Calculated properties

HSE predicts that a slab model of the (0001) surface of Cu3Mg3Y (around 9 Å in thickness, indices relative to the ordered structure's axes, outermost Mg exchanged for Li) has a density of states within about 0.2 eV of the Fermi energy of 0.447 states/eV per atom. vdW-DF gives the (11-20) surface of Ba2MgSn6 [P-3m1] (10.4 Å film) a density of states within about 0.2 eV of the Fermi energy of 0.446 states/eV per atom. r²SCAN predicts that the (001) surface plane of AuSr2 [Pnnm] (thickness t = 4.5 Å) has a density of states within about 0.2 eV of the Fermi energy of 0.852 states/eV per atom. GGA-PBEsol gives Co3Ga2Al2 [R-3m] a density of states within about 0.2 eV of the Fermi energy of 0.716 states/eV per atom.